Calculated properties

r²SCAN+rVV10 predicts that a free-standing (011) slab of polar orthorhombic (Pca21) Hf₀.₅Zr₀.₅O₂ with 8 cation layers (polar axis c, Hf and Zr in alternate planes, 1×2 cell, with 1 × (O²⁻ added on the positive face and O²⁻ taken off on the negative face) per 75 Å² cell) (remark: not checked against measurements) has an average metal–oxygen bond distance for O bonded to 2 cations at the negatively poled surface of 2.02 Å, an average Bader charge of O bonded to 2 cations at the negative polar face of -1.27 e, an average metal–oxygen bond distance for O bonded to 3 cations at the negatively poled surface of 2.12 Å and an average Bader charge of O bonded to 3 cations at the negative polar face of -1.32 e. r²SCAN+rVV10 gives a freestanding (111) membrane of 5 cation layers taken from the rhombohedral R3 polymorph of HfO₂ (indexed on a 5.1 × 5.1 × 5.1 Å cell, 1×2 cell, with 1 × (O²⁻ added on the positive face and O²⁻ taken off on the negative face) per 88 Å² cell, faces named by its polarization as cut) (remark: not checked against measurements; the film left that phase as it relaxed, and what it became depends on the search) an average metal–oxygen bond distance for O bonded to 2 cations at the negatively poled surface of 2.00 Å, an average Bader charge of O bonded to 2 cations at the negative polar face of -1.27 e, an average metal–oxygen bond distance for O bonded to 3 cations at the negatively poled surface of 2.14 Å, an average Bader charge of O bonded to 3 cations at the negative polar face of -1.33 e, an average metal–oxygen bond distance for O bonded to 4 cations at the negatively poled surface of 2.17 Å and an average Bader charge of O bonded to 4 cations at the negative polar face of -1.34 e.